Simulation summary

At the harmonic transition-state theory on optB88-vdW//rev-vdW-DF2 level, dissociation of adsorbed CH3C into adsorbed CH2C and an adsorbed H atom on Al-terminated γ-TiAl(110) (remark: the same calculation in rev-vdW-DF2 missed its lab check on barriers) shows a log₁₀ of the forward rate constant kf (s⁻¹) at 200 °C of 3.5, a log₁₀ of the forward rate constant kf (s⁻¹) at 300 °C of 5.0, a log₁₀ of the forward rate constant kf (s⁻¹) at 400 °C of 6.1 and a log10 of the backward rate constant in site⁻¹ s⁻¹ at 300 °C and unit coverages of 4.6. At the harmonic transition-state theory on r2SCAN+rVV10//rev-vdW-DF2 level, the reaction Ru(acac)3* → Ru(CH3C(O)CHC(CH2)O)(acac)2* + H* on Ru(0001) precovered with 0.6 acac per nm² (1.59 nm² cell, acac: acetylacetonate) (remark: the same calculation in rev-vdW-DF2 missed its lab check on clean surfaces' barriers; may be too fast, as any rise to the separated fragments isn't counted) shows a log₁₀ of the forward rate constant kf (s⁻¹) at 200 °C of 13.0, a log₁₀ of the forward rate constant kf (s⁻¹) at 300 °C of 13.1 and a log₁₀ of the forward rate constant kf (s⁻¹) at 400 °C of 13.1. At the harmonic transition-state theory on r2SCAN+rVV10//rev-vdW-DF2 level, the reaction Mo((CH3)3CN)2(N(CH3)2)2* → Mo((CH3)3CN)(N(CH3)2)2* + (CH3)3CN* on Mo(110) precovered with 9.1 H per nm² (1.75 nm² cell) (remark: the same calculation in rev-vdW-DF2 missed its lab check on clean surfaces' barriers; may be too fast, as any rise to the separated fragments isn't counted) shows a log₁₀ of the forward rate constant kf (s⁻¹) at 200 °C of 7.2, a log₁₀ of the forward rate constant kf (s⁻¹) at 300 °C of 8.3, a log₁₀ of the forward rate constant kf (s⁻¹) at 400 °C of 9.1 and a common logarithm of the reaction probability per surface collision from the gas phase at 300 °C, layer blocking not included of 0.0. At the harmonic transition-state theory on RPBE//rev-vdW-DF2 level, CH2CHCCH2(a) → CH2CHCCH(a) + H(a) on the Ir(211) facet shows a log₁₀ of the forward rate constant kf (s⁻¹) at 200 °C of 5.7, a log₁₀ of the forward rate constant kf (s⁻¹) at 300 °C of 7.0, a log₁₀ of the forward rate constant kf (s⁻¹) at 400 °C of 7.9 and a log10 of the backward rate constant in site⁻¹ s⁻¹ at 300 °C and unit coverages of 4.2. According to harmonic transition-state theory on RPBE//rev-vdW-DF2, the elementary step *AlH(Me-amd) → *AlH + *Me-amd on the Al/Co termination of CoAl(110) (Me-amd: N,N'-dimethylacetamidinate) has a log₁₀ of the forward rate constant kf (s⁻¹) at 200 °C of -9.4, a log₁₀ of the forward rate constant kf (s⁻¹) at 300 °C of -5.9, a log₁₀ of the forward rate constant kf (s⁻¹) at 400 °C of -3.5 and a log10 of the backward rate constant in site⁻¹ s⁻¹ at 300 °C and unit coverages of 8.2. At the harmonic transition-state theory on RPBE//rev-vdW-DF2 level, SiHOH* → OH* + SiH* on Si-terminated Mo3Si(110) shows a log₁₀ of the forward rate constant kf (s⁻¹) at 200 °C of 6.7, a log₁₀ of the forward rate constant kf (s⁻¹) at 300 °C of 7.7, a log₁₀ of the forward rate constant kf (s⁻¹) at 400 °C of 8.4 and a log10 of the backward rate constant in site⁻¹ s⁻¹ at 300 °C and unit coverages of 9.5. At the harmonic transition-state theory on optB88-vdW//rev-vdW-DF2 level, the splitting of surface-bound CH2C into surface-bound CHC and one hydrogen adatom on the silicon/titanium-terminated (131) face of C54 TiSi2 (a-axis shortest, c-axis longest) (remark: the same calculation in rev-vdW-DF2 missed its lab check on barriers) shows a log₁₀ of the forward rate constant kf (s⁻¹) at 200 °C of 2.9, a log₁₀ of the forward rate constant kf (s⁻¹) at 300 °C of 4.8, a log₁₀ of the forward rate constant kf (s⁻¹) at 400 °C of 6.1 and a log10 of the backward rate constant in site⁻¹ s⁻¹ at 300 °C and unit coverages of 7.9. According to harmonic transition-state theory on RPBE//rev-vdW-DF2, the reaction CO* → C* + O* on Mo/N-terminated β-Mo2N(001) has a log₁₀ of the forward rate constant kf (s⁻¹) at 200 °C of 1.4, a log₁₀ of the forward rate constant kf (s⁻¹) at 300 °C of 3.3, a log₁₀ of the forward rate constant kf (s⁻¹) at 400 °C of 4.7, a log10 of the backward rate constant in site⁻¹ s⁻¹ at 300 °C and unit coverages of -3.6 and a log₁₀ of the surface reaction probability per collision from the gas phase at 300 °C of -1.2. According to harmonic transition-state theory on r2SCAN+rVV10//rev-vdW-DF2, loss of one I atom from adsorbed SiI2CH2CHCH2 to the surface, forming SiICH2CHCH2* and I*, on Si-terminated NiSi2(111) (remark: the same calculation in rev-vdW-DF2 missed its lab check on barriers) has a log₁₀ of the forward rate constant kf (s⁻¹) at 200 °C of 6.9, a log₁₀ of the forward rate constant kf (s⁻¹) at 300 °C of 7.9, a log₁₀ of the forward rate constant kf (s⁻¹) at 400 °C of 8.6 and a log10 of the backward rate constant in site⁻¹ s⁻¹ at 300 °C and unit coverages of 4.2. According to harmonic transition-state theory on optB88-vdW//rev-vdW-DF2, the reaction Nb(Cp)* → Nb* + (Cp)* on Si-terminated NbSi2(10-12) (remark: the same calculation in rev-vdW-DF2 missed its lab check on barriers; a much lower path may exist; DFT didn't follow the whole path) has a log₁₀ of the forward rate constant kf (s⁻¹) at 200 °C of -18.6, a log₁₀ of the forward rate constant kf (s⁻¹) at 300 °C of -13.1 and a log₁₀ of the forward rate constant kf (s⁻¹) at 400 °C of -9.2. At the harmonic transition-state theory on rev-vdW-DF2 level, the reaction Al(C2H5)* → Al* + C2H5* on Al-terminated RuAl(100) (remark: this method missed its lab check on barriers) shows a log₁₀ of the forward rate constant kf (s⁻¹) at 200 °C of 10.9, a log₁₀ of the forward rate constant kf (s⁻¹) at 300 °C of 11.1, a log₁₀ of the forward rate constant kf (s⁻¹) at 400 °C of 11.3 and a log10 of the backward rate constant in site⁻¹ s⁻¹ at 300 °C and unit coverages of 9.2. According to harmonic transition-state theory on r2SCAN+rVV10//rev-vdW-DF2, SiBrI* → SiI* + Br* on the Si-terminated tetragonal WSi2(112) surface (remark: the same calculation in rev-vdW-DF2 missed its lab check on barriers) has a log₁₀ of the forward rate constant kf (s⁻¹) at 200 °C of 9.4, a log₁₀ of the forward rate constant kf (s⁻¹) at 300 °C of 9.9, a log₁₀ of the forward rate constant kf (s⁻¹) at 400 °C of 10.3 and a log10 of the backward rate constant in site⁻¹ s⁻¹ at 300 °C and unit coverages of 6.5.